Simulation summary

We ran r2SCAN+rVV10 on antipolar orthorhombic (Pbca) ZrO2 doped with 6.25 cat.% Nd, charge-compensated by oxygen vacancies on 1.56% of the O sites (lattice-matched to the polar phase's (001) plane under +2% biaxial strain, own minimum-energy orientation, cation disorder from a single Zr30Nd2O63 SQS) and found that its effective coordination number of neodymium is 6.4, its mean bond length at Nd sites is 2.359 Å, its effective coordination number of zirconium is 6.7, its mean bond length at Zr sites is 2.159 Å, its effective coordination number of oxygen is 3.4 and its mean bond length at O sites is 2.163 Å.